Calculated properties

Y3As2Te (P-3m1), interstitial Be by r²SCAN+rVV10 => binding energy of one added Be atom -2.35 eV, volume that one added Be atom takes up 4.4 Å³, change of the cell's net moment with one Be atom added 0.00 μB
Ag$_3$Pt$_7$ (Amm2, orthorhombic), interstitial Be atom (Be$_{i}$) by r²SCAN => binding energy of one added Be atom 0.58 eV, volume that one added Be atom takes up 11.4 Å³, change of the cell's net moment with one Be atom added 0.00 μB
Zr$_6$Hf$_3$O (Cmc2$_1$, orthorhombic), interstitial Be atom (Be$_{i}$) by r²SCAN => binding energy of one added Be atom -1.45 eV, volume that one added Be atom takes up 11.3 Å³, change of the cell's net moment with one Be atom added 0.00 μB
GaSi$_3$C$_3$N (Pm, monoclinic), interstitial Be atom (Be$_{i}$) by r²SCAN => binding energy of one added Be atom -4.78 eV, volume that one added Be atom takes up 6.0 Å³, change of the cell's net moment with one Be atom added 0.00 μB
rock-salt CdS, interstitial Be atom (Be$_{i}$) by r²SCAN (remark: sensitive to the k-mesh, may include the filling of a band) => binding energy of one added Be atom -0.48 eV
Ti$_7$SiN$_8$ (Fm$\bar{3}$m, cubic), interstitial Be atom (Be$_{i}$) by r²SCAN (remark: with the framework broken) => binding energy of one added Be atom -2.96 eV
Pd$_5$Si (C2/m, monoclinic), interstitial Be atom (Be$_{i}$) by r²SCAN => binding energy of one added Be atom 0.11 eV, volume that one added Be atom takes up 11.0 Å³, change of the cell's net moment with one Be atom added 0.00 μB
Fe9Co7 (Pm-3m), interstitial Be by r²SCAN => binding energy of one added Be atom -3.39 eV, volume that one added Be atom takes up 10.9 Å³, change of the cell's net moment with one Be atom added -0.50 μB
Ti$_8$C$_3$N$_2$ (C2/m, monoclinic), interstitial Be atom (Be$_{i}$) by r²SCAN => binding energy of one added Be atom -1.65 eV, volume that one added Be atom takes up 7.9 Å³, change of the cell's net moment with one Be atom added 0.00 μB
HfTiC2 (R-3m), interstitial Be by r²SCAN => binding energy of one added Be atom -1.61 eV, volume that one added Be atom takes up 7.8 Å³, change of the cell's net moment with one Be atom added 0.00 μB
Bi$_6$Sr$_4$O$_{19}$ (I23, cubic), interstitial Be atom (Be$_{i}$) by r²SCAN (remark: may include the filling of a band, with the framework broken) => binding energy of one added Be atom 3.73 eV
InCu$_2$Pd$_8$ (C2/m, monoclinic), interstitial Be atom (Be$_{i}$) by r²SCAN => binding energy of one added Be atom 0.26 eV, volume that one added Be atom takes up 11.0 Å³, change of the cell's net moment with one Be atom added 0.00 μB
ZnRh (Pm$\bar{3}$m, cubic), interstitial Be atom (Be$_{i}$) by r²SCAN => binding energy of one added Be atom -1.21 eV, volume that one added Be atom takes up 11.7 Å³, change of the cell's net moment with one Be atom added 0.00 μB
Nb$_6$Sr$_7$O$_{21}$ (R$\bar{3}$, rhombohedral), interstitial Be atom (Be$_{i}$) by r²SCAN => binding energy of one added Be atom -0.01 eV, volume that one added Be atom takes up 6.2 Å³, change of the cell's net moment with one Be atom added 0.00 μB
Zr$_3$Ge (P4$_2$/n, tetragonal), interstitial Be atom (Be$_{i}$) by r²SCAN => binding energy of one added Be atom -0.94 eV, volume that one added Be atom takes up 10.6 Å³, change of the cell's net moment with one Be atom added 0.00 μB
GaTa$_2$C MAX phase (P6$_3$/mmc, hexagonal), interstitial Be atom (Be$_{i}$) by r²SCAN => binding energy of one added Be atom -0.46 eV, volume that one added Be atom takes up 2.7 Å³, change of the cell's net moment with one Be atom added 0.00 μB
Pt$_3$Co$_{13}$ (P$\bar{6}$m2, hexagonal), interstitial Be atom (Be$_{i}$) by r²SCAN => binding energy of one added Be atom -1.01 eV, volume that one added Be atom takes up 9.7 Å³, change of the cell's net moment with one Be atom added -0.58 μB
AuPt$_7$ (Fm$\bar{3}$m, cubic), interstitial Be atom (Be$_{i}$) by r²SCAN (remark: sensitive to the k-mesh) => binding energy of one added Be atom 0.35 eV
Ni$_3$ScAs$_2$ (C2/m, monoclinic), interstitial Be atom (Be$_{i}$) by r²SCAN => binding energy of one added Be atom -0.97 eV, volume that one added Be atom takes up 9.1 Å³, change of the cell's net moment with one Be atom added 0.00 μB
Ni7B3 (P63mc), interstitial Be by r²SCAN (remark: with one B atom pushed out of its site, with the framework broken) => binding energy of one added Be atom -0.87 eV
Ti3Nb2B6 (Cmmm), interstitial Be by r²SCAN (remark: with one B atom pushed out of its site, with the framework broken) => binding energy of one added Be atom -3.42 eV
Ti$_2$HfC$_3$ (Immm, orthorhombic), interstitial Be atom (Be$_{i}$) by r²SCAN => binding energy of one added Be atom -2.01 eV, volume that one added Be atom takes up 7.9 Å³, change of the cell's net moment with one Be atom added 0.00 μB
Hf$_4$N$_3$ (R3m, rhombohedral), interstitial Be atom (Be$_{i}$) by r²SCAN => binding energy of one added Be atom -0.82 eV, volume that one added Be atom takes up 8.8 Å³, change of the cell's net moment with one Be atom added -2.64 μB
Mn$_3$C$_2$ (R$\bar{3}$c, rhombohedral), interstitial Be atom (Be$_{i}$) by r²SCAN => binding energy of one added Be atom -1.08 eV, volume that one added Be atom takes up 3.6 Å³, change of the cell's net moment with one Be atom added -1.4 μB
Hf$_4$AlN$_3$ (P6$_3$/mmc, hexagonal), interstitial Be atom (Be$_{i}$) by r²SCAN => binding energy of one added Be atom -0.27 eV, volume that one added Be atom takes up 2.0 Å³, change of the cell's net moment with one Be atom added 0.00 μB
CdHg$_2$Te$_2$S (Cmc2$_1$, orthorhombic), interstitial Be atom (Be$_{i}$) by r²SCAN+rVV10 (remark: with one Cd atom pushed out of its site, with the framework broken) => binding energy of one added Be atom -0.33 eV
Pt$_8$RhRe$_2$ (C2/m, monoclinic), interstitial Be atom (Be$_{i}$) by r²SCAN => binding energy of one added Be atom -0.26 eV, volume that one added Be atom takes up 10.1 Å³, change of the cell's net moment with one Be atom added 0.00 μB
Mo$_2$Si (I4/mcm, tetragonal), interstitial Be atom (Be$_{i}$) by r²SCAN => binding energy of one added Be atom -2.29 eV, volume that one added Be atom takes up 8.4 Å³, change of the cell's net moment with one Be atom added 0.00 μB
Ru$_2$MgO$_6$ (P4$_2$/mnm, tetragonal), interstitial Be atom (Be$_{i}$) by r²SCAN (remark: may include the filling of a band) => binding energy of one added Be atom 4.34 eV
HoY3Fe4Ge8O28 (P1), Be interstitial defect by r²SCAN+U (remark: 4f moments left out) => binding energy of one added Be atom 2.11 eV, volume that one added Be atom takes up 17.1 Å³, change of the cell's net moment with one Be atom added 2 μB
Pd$_3$Te$_4$ (C2/m, monoclinic), interstitial Be atom (Be$_{i}$) by r²SCAN => binding energy of one added Be atom -0.60 eV, volume that one added Be atom takes up 11.4 Å³, change of the cell's net moment with one Be atom added 0.00 μB
Hf$_2$Te$_3$ (R$\bar{3}$, rhombohedral), interstitial Be atom (Be$_{i}$) by r²SCAN+rVV10 => binding energy of one added Be atom -1.46 eV, volume that one added Be atom takes up 4.6 Å³, change of the cell's net moment with one Be atom added 0.00 μB